Task: estimate the HSE06 result for an O vacancy with added 2 H near the interface of amorphous Al2O3 on β-Ga2O3(-201) (0.7 Å into the amorphous Al2O3 from interface 2) (remark: one site in one model; the passivant doesn't stay bonded at the defect; its depth differs with its charge; this method missed its lab check).
Answer: A<sub>iso</sub>(69Ga) of the atom with the highest spin population, q = +3 1293.4 MHz

Task: estimate the HSE06 result for interstitial Ga near the interface of a-SiO<sub>2</sub> on a-InGaZnO<sub>4</sub> (interface model 2) (0.9 Å inward from interface 2 in amorphous InGaZnO<sub>4</sub>, bonded to 5 O at q = +3 and to 3 O + 1 Si at q = +1) (remark: one site in one model; its depth differs with its charge; this method missed its lab check).
Answer: A<sub>iso</sub>(69Ga) of the atom with the highest spin population, q = +2 4649.7 MHz

Task: estimate the HSE06 result for the nitrogen vacancy with an added fluorine atom near the interface of Al<sub>2</sub>O<sub>3</sub> deposited on GaN(0001) (6.2 Å deep in GaN, interface 2, N-face (000-1) GaN/Al<sub>2</sub>O<sub>3</sub>) (remark: one site in one model; this method missed its lab check).
Answer: A<sub>iso</sub>(69Ga) of the atom with the highest spin population, q = +1 1901.7 MHz

Task: estimate the HSE06 result for V_P near the interface of pseudomorphic In<sub>0.5</sub>Ga<sub>0.5</sub>P on GaAs(001) (depth in In<sub>0.5</sub>Ga<sub>0.5</sub>P = 0.7 Å relative to interface 1, first-shell neighbours 3×Ga, 1×In) (remark: one site in one model; this method missed its lab check).
Answer: A<sub>iso</sub>(69Ga) of the atom with the highest spin population, q = -2 1477.6 MHz